As measured, SnSe2 (P-3m1) has a band gap of 1.02 eV. When SnSe₂ (tin selenide) (P2₁/c, monoclinic) is calculated with HSE06+D3, the calculated band gap is 2.44 eV. When Fe₃Ge₂ (iron germanide) (R3̄m, rhombohedral) (spins parallel) is calculated with PBEsol+SOC, the calculated band gap is 0.00 eV. When Ga2 In4 Se3 Te3 (P3m1, trigonal) (+1.2% biaxial strain in the (0001) plane) is calculated with HSE06+D3, the calculated band gap is 0.77 eV. We ran MS1 on As2 In7 P1 Sb4 (R3m, rhombohedral) and found that its calculated band gap is 0.00 eV. When Se4 Te2 V1 W2 (P3m1, trigonal) is calculated with PBEsol+DMFT, the calculated band gap is 0.00 eV. When C2 N2 Te3 (Pnma, orthorhombic) is calculated with HSE06, the calculated band gap is 2.27 eV. When CuAgO₃ (copper silver oxide) (C2, monoclinic) is calculated with MS0, the calculated band gap is 0.63 eV. When Al1 S1 Sb1 Zn1 (R3m, rhombohedral) (on the lattice of CdAlSbS) is calculated with HSEsol, the calculated band gap is 0.45 eV.